Calculated properties

Calculations on orthorhombic La$_4$Y$_4$SnGe$_3$C$_2$ (Amm2, no. 38) with MACE-MPA-0 (machine-learned potential) yield a bulk modulus K of 58 GPa. With PBEsol, we obtain for tetragonal Ba$_2$HfO$_4$ (I4/mmm, no. 139) (P = 15 GPa) (remark: doubtful: two programs disagree under PBEsol) a bulk modulus K of 191 GPa. With SevenNet-l3i5 (machine-learned potential), we obtain for CaScAl4 (Pmma) a bulk modulus K of 65 GPa. With r2SCAN, we obtain for Cd2ScPd3 (P4/mmm) a bulk modulus K of 124 GPa. With SevenNet-l3i5 (machine-learned potential), we obtain for orthorhombic TiRu$_3$Al$_5$ (Imm2, no. 44) a bulk modulus K of 135 GPa. Calculations on Sn4C2AsSe (P-6m2) with MACE-MPA-0 (machine-learned potential) yield a bulk modulus K of 95 GPa. With r2SCAN, we obtain for Mg4IrNiIn2 (P-6m2) a bulk modulus K of 82 GPa. Calculations on K2GeI6 (I4/m) with SevenNet-l3i5 (machine-learned potential) (remark: doubtful: the cell is unstable against strain in DFT) yield a bulk modulus K of 8 GPa.